## 2-atom Ir cluster on bare Si0.5Ge0.5(100), with buckled dimers (p(2×2)), lowest-energy isomer located, incl. any surface reaction
DFT-PBEsol results
remark: the same calculation in r2SCAN+rVV10 missed its lab check; may include a change of the surface itself; an atom lies within the surface; it reacts with the surface, and a lower structure may well be missing
E_form per atom (vs. bulk metal): 0.63 eV
per-atom atomisation energy of the adsorbed cluster into gas-phase atoms, leaving the clean slab: 7.74 eV

## 2-atom Ag cluster on a free-standing MoS2 monolayer with 1/16 of the top-layer S atoms removed, lowest-energy isomer identified, without surface reaction
r2SCAN+rVV10 results
remark: this method missed its lab check; a much lower form may have been missed; the flat form isn't level
E_form per atom (vs. bulk metal): 1.20 eV
per-atom atomisation energy of the adsorbed cluster into gas-phase atoms, leaving the clean slab: 1.97 eV

## a 3-atom Ir cluster on Si(100)-(2×1), with one F on each dimer atom, lowest form found, including any reaction with the surface
DFT-PBEsol results
remark: the same calculation in r2SCAN+rVV10 missed its lab check; may include a change of the surface itself; an atom lies within the surface; it reacts with the surface, and a lower structure may well be missing
E_form per atom (vs. bulk metal): 0.33 eV
per-atom atomisation energy of the adsorbed cluster into gas-phase atoms, leaving the clean slab: 8.04 eV

## a 6-atom Au cluster on bare Ge(100), with buckled dimers (p(2×2)), lowest form found, unreacted with the surface
rev-vdW-DF2 results
remark: the same calculation in r2SCAN+rVV10 missed its lab check; rests on an intact structure that is metastable against reacting with the surface
E_form per atom (vs. bulk metal): 0.26 eV
per-atom atomisation energy of the adsorbed cluster into gas-phase atoms, leaving the clean slab: 3.11 eV
fragmentation energy, N → 4 + 2 atoms, both fragments adsorbed: 0.87 eV
fragmentation energy, N → 3 + 3 atoms, both fragments adsorbed: 0.68 eV

## 4-atom Ru cluster supported on α-cristobalite SiO2(101) with a single-silanol density of 4.9 nm⁻², lowest-energy isomer identified, without surface reaction
DFT-PBEsol results
remark: the same calculation in r2SCAN+rVV10 missed its lab check; rests on an intact structure that is metastable against reacting with the surface
E_form per atom (vs. bulk metal): 3.74 eV
per-atom atomisation energy of the adsorbed cluster into gas-phase atoms, leaving the clean slab: 4.03 eV
fragmentation energy, N → 2 + 2 atoms, both fragments adsorbed: 5.14 eV

## InP(110)-supported Cu_3 cluster (bare support), lowest-energy isomer identified, without surface reaction
r2SCAN+rVV10 results
remark: this method missed its lab check; may include a change of the surface itself; an atom lies within the surface; rests on an intact structure that is metastable against reacting with the surface; the flat form isn't level
E_form per atom (vs. bulk metal): 0.97 eV
per-atom atomisation energy of the adsorbed cluster into gas-phase atoms, leaving the clean slab: 3.16 eV

## Ni_3/m-HfO2(-111) (clean surface), lowest-energy isomer identified, without surface reaction
DFT-PBEsol results
remark: the same calculation in r2SCAN+rVV10 missed its lab check; a cluster changed between flat and heaped in this method; the heaped form may be barely stable, or a saddle
E_form per atom (vs. bulk metal): 1.94 eV
per-atom atomisation energy of the adsorbed cluster into gas-phase atoms, leaving the clean slab: 3.52 eV

## 4-atom palladium cluster on the bare (001) face of β-Mo2N, lowest-energy isomer identified, without surface reaction
r2SCAN+rVV10 results
remark: this method missed its lab check; the slab's magnetism may be an artefact; this method wrongly makes the bulk metal magnetic
E_form per atom (vs. bulk metal): 0.08 eV

## Co_4 on TiN(111) with the next N plane completely substituted by F, lowest-energy isomer identified, without surface reaction
r2SCAN+rVV10 results
remark: this method missed its lab check; rests on an intact structure that is metastable against reacting with the surface; an idealized termination; the reference is hcp Co, though this method puts fcc lower
E_form per atom (vs. bulk metal): 2.87 eV

## Cu_6 supported on β-Si3N4 (10-10) with 4.5 NH2 per nm² and 4.5 NH per nm², lowest-energy isomer identified, without surface reaction
r2SCAN+rVV10 results
remark: this method missed its lab check
E_form per atom (vs. bulk metal): 1.46 eV
per-atom atomisation energy of the adsorbed cluster into gas-phase atoms, leaving the clean slab: 2.68 eV
fragmentation energy, N → 4 + 2 atoms, both fragments adsorbed: 1.72 eV
fragmentation energy, N → 3 + 3 atoms, both fragments adsorbed: 2.23 eV

## a 5-atom Co cluster on bare TiC(100), lowest form found, unreacted with the surface
r2SCAN+rVV10 results
remark: this method missed its lab check; rests on an intact structure that is metastable against reacting with the surface; the reference is hcp Co, though this method puts fcc lower
E_form per atom (vs. bulk metal): 1.03 eV

## a 3-atom Pd cluster on Cu(100), lowest form found, unreacted with the surface
RPBE results
remark: the same calculation in r2SCAN+rVV10 missed its lab check; this method wrongly makes the bulk metal magnetic
E_form per atom (vs. bulk metal): 0.10 eV

## a 6-atom Ru cluster on bare wurtzite ZnO(10-10), lowest form found, unreacted with the surface
r2SCAN+rVV10 results
remark: this method missed its lab check
E_form per atom (vs. bulk metal): 2.28 eV
per-atom atomisation energy of the adsorbed cluster into gas-phase atoms, leaving the clean slab: 4.39 eV
fragmentation energy, N → 3 + 3 atoms, both fragments adsorbed: 3.38 eV

## W_3 on single-layer WSe2, lowest-energy isomer identified, without surface reaction
r2SCAN+rVV10 results
remark: this method missed its lab check
E_form per atom (vs. bulk metal): 4.81 eV
per-atom atomisation energy of the adsorbed cluster into gas-phase atoms, leaving the clean slab: 3.54 eV

## 3-atom Ir cluster on the Pt(111) surface, lowest-energy isomer identified, without surface reaction
r2SCAN+rVV10 results
remark: this method missed its lab check; the program warned about an electronic state
E_form per atom (vs. bulk metal): 1.81 eV
per-atom atomisation energy of the adsorbed cluster into gas-phase atoms, leaving the clean slab: 5.76 eV